Computed values

PBE predicts that ferroelectric LiNbO3 in R3c (-0.75% biaxial strain in the (0001) plane) (remark: doubtful) has a conduction-band effective mass of 1.14 mₑ.

PBE gives Si₂GeO₆ in C2 (uniaxially strained by -1.5% along [100]) a conduction-band effective mass of 0.54 mₑ.

PBEsol gives Li₂SrNb₂O₇ in Cmcm a conduction-band effective mass of 0.45 mₑ.

revPBE predicts that HfZrO₄ in P2₁ (under biaxial strain of -1.6% in the (100) plane) (remark: doubtful) has a conduction-band effective mass of 1.67 mₑ.

WC gives PbSrTi2O6 in P4mm (+3% uniaxial strain along [110], other dimensions held) a conduction-band effective mass of 0.64 mₑ.

optB88-vdW gives Hf₄Pt₃NiGe₄ in R3m (at the lattice parameters of Ti₄Pt₃NiGe₄) a conduction-band effective mass of 1.17 mₑ.

r2SCAN predicts that Cd₅S₃Se₂ in R3m has a conduction-band effective mass of 0.13 mₑ.

PBE+D3(BJ) gives In3GaSe3S in P3m1 (+1% biaxial strain in the (0001) plane, other dimensions held) a conduction-band effective mass of 0.07 mₑ.

PBE+D3(BJ) gives CdSnMgO₃ in P4mm (at 2 GPa) (remark: doubtful) a conduction-band effective mass of 0.41 mₑ.

PBE gives Mg₅ZnO₆ in C2/m (under biaxial strain of -2% in the (001) plane) a conduction-band effective mass of 0.33 mₑ.

PBEsol gives LiNbCl6 in R-3 (-1.6% uniaxial strain along [0001]) a conduction-band effective mass of 1.43 mₑ.

PBE gives Cd₃Be₃S₄Se₂ in P3m1 a conduction-band effective mass of 0.21 mₑ.